Computed values

Task: estimate the r2SCAN+D3(BJ) result for Mg2Cd5S5Se2 (Cm).
Answer: theoretical largest gap near EF 1.730 eV and theoretical electronic gap between occupied and empty levels 1.730 eV

Task: estimate the HSE06 result for the (1 0 0) calcium dioxide surface (Pna21) (3.5 Å thin film).
Answer: mean nearest-neighbor separation 1.731 angstrom, distance between the top and bottom atomic planes of the slab 1.894 angstrom and shortest nearest-neighbor distance 1.470 angstrom

Q: What does PBEsol give for the (1 0 1) WIr5Al4 surface (P4/mmm) (11.4 Å thin film)?
A: The work function φ is 4.17 eV.

Q: What does PBEsol give for V(Mg)^{0} in ordered Mg0.5Zn0.5O (I-42d) (+0.75% biaxial strain in the (001) plane, 32-atom supercell)?
A: The theoretical largest gap near EF is 1.683 eV and the theoretical electronic gap between occupied and empty levels is 0.000 eV.
As measured, Mg0.5Zn0.5O (alloy) has a band gap of 4.5 eV (film).

Q: What does r²SCAN give for B(C) in Ge2Si5C (Amm2) (1 in every 4 substituted)?
A: The electronic DOS in a window of about ±0.4 eV centered on the Fermi energy is 0.125 states/eV per atom.

Q: What does PET-OMAD-S (machine-learned potential) give for the (010) surface of CuFe2S3 (Pnma) (14.4 Å film)?
A: The surface energy γ is 0.84 J/m².

Q: What does PBEsol+DMFT give for the (100) surface of Y2Cu2O5 (C2/m) (11.5 Å film)?
A: The highest long-lived on-site d-electron moment in the paramagnetic (PM) phase is 0.500 μ_B, the max. instantaneous d moment is 0.916 μ_B and the quasiparticle mass renormalization is 2.483.

Q: What does r²SCAN give for Mg4Zn4S3O2SeTe2 (Pmm2)?
A: The volume is 20.9 Å³/atom.

Q: What does r2SCAN+rVV10 give for Sc3Fe7Ga2 (C2/m)?
A: The electronic DOS in a window of about ±0.4 eV centered on the Fermi energy is 0.632 states/eV per atom, the electron spin polarization in an energy window around EF is -33.10 % and the largest local magnetic moment (spin contribution) is 2.518 μ_B.

Task: estimate the DD-RSH-CAM result for a neutral O interstitial in Lu2ScAlO6 (R3) (40-atom cell).
Answer: theoretical largest gap near EF 7.415 eV and theoretical electronic gap between occupied and empty levels 7.415 eV

Task: estimate the AM05 result for a neutral Ga vacancy in Ca4CuGa (I422) (24-atom cell).
Answer: electronic DOS in a window of about ±0.4 eV centered on the Fermi energy 0.870 states/eV per atom

Q: What does r²SCAN give for In6GaTe4Se3 (Cm)?
A: The unit cell dimension a is 7.366 angstrom, the unit cell dimension b is 4.253 angstrom and the c-axis lattice parameter is 24.77 angstrom.

Task: estimate the PBEsol result for the (1 0 0) Sc2Se surface (Pnma) (7.2 Å thin film).
Answer: work function φ 3.50 eV

Q: What does MS1 give for PdPtNi3 (Pm)?
A: The total magnetic moment per atom is 0.68 μB/atom.

Task: estimate the HSEsol result for V(Sn)^{0} in Au2Cu2Sn (P4/mbm) (simulation box of 30 atoms).
Answer: electronic DOS in a window of about ±0.4 eV centered on the Fermi energy 0.238 states/eV per atom

Q: What does HSE06 give for the (1 0 0) CaIrFeGe2 surface (I-4m2) (6.1 Å thin film)?
A: The work function φ is 3.94 eV.

Q: What does PBEsol give for Sn(In) (11-fold site) in Pt2In3 (P-3m1) (1 in every 18 substituted)?
A: The energy of substitution is 0.19 eV.

Q: What does r2SCAN+rVV10 give for the (0 1 0) SrAgCrTe3 surface (P21/m) (8.4 Å thin film)?
A: The electron affinity is 4.54 eV.

Q: What does HSE06 give for K5SrNa2Ag4As4 (P1) (well-separated dopants) (remark: doubtful: it includes the strain energy of another functional's geometry)?
A: The binding energy Eb of the defect pair (negative for attraction) is 0.068 eV.

Task: estimate the r²SCAN result for LaNiBN (P4/nmm).
Answer: unit cell dimension a 3.751 angstrom, c-axis lattice parameter 7.362 angstrom, volumetric mass density 7.130 g/cc, mean nearest-neighbor separation 1.890 angstrom and shortest nearest-neighbor distance 1.449 angstrom
As measured, LaNiBN (P4/nmm) has a = 3.725 Å (tetragonal).

Q: What does MACE-MPA-0 (machine-learned potential) give for AgIn4Bi (Pm)?
A: The compression modulus is 37 GPa.

Task: estimate the PET-OMat-S (machine-learned potential) result for Na(Ga) in B2 CoGa (1 in every 16 substituted).
Answer: energy of substitution 2.04 eV

Task: estimate the r²SCAN result for a neutral H vacancy in BaHSI (P63mc) (32-atom cell, from the pure elements).
Answer: defect formation energy 1.60 eV

Task: estimate the r²SCAN result for the (010) surface of Sr2PdAg (P21/m) (6.9 Å film).
Answer: surface energy γ 0.69 J/m²

Task: estimate the r²SCAN result for Ag substituting for Bi in Sc4ZrNi2Bi (Fmmm) (1 in 4).
Answer: electronic DOS in a window of about ±0.4 eV centered on the Fermi energy 0.960 states/eV per atom

Task: estimate the vdW-DF2 result for V(Ti)^{0} in TiTaSi4 (F222) (36 atoms per supercell, pure elements as reference) (remark: doubtful: it includes the strain energy of another functional's geometry).
Answer: defect formation energy 2.82 eV

Q: What does PET-OMat-S (machine-learned potential) give for Sn(Ge) (site 1 of 3) in Ca2Ir3NiGe4 (C222) (1 in every 12 substituted)?
A: The energy of substitution is 0.55 eV.

Q: What does optB88-vdW give for V(Ti)^{0} (site 2 of 5) in ordered Hf0.5Ti3.5CN (Pmm2) (simulation box of 36 atoms)?
A: The electronic DOS in a window of about ±0.4 eV centered on the Fermi energy is 0.697 states/eV per atom.

Q: What does HSE06 give for the (3 1 1) bcc elemental chromium surface (8.9 Å thin film)?
A: The work function φ is 3.99 eV.
Experimentally, Cr (Im-3m) has a work function of 4.37 eV (300 K, photoelectric threshold).

Task: estimate the HSE06 result for Ti(Ta) in TaIrCoAl (P4mm) (1 in every 8 substituted).
Answer: electronic DOS in a window of about ±0.4 eV centered on the Fermi energy 0.422 states/eV per atom

Task: estimate the PBEsol result for the (10-10) Mg2Rh surface (P-62m) (6.5 Å thin film).
Answer: surface energy γ 1.37 J/m²

Q: What does PBEsol give for Ni3CuSn3 (Cm)?
A: The compression modulus is 117 GPa.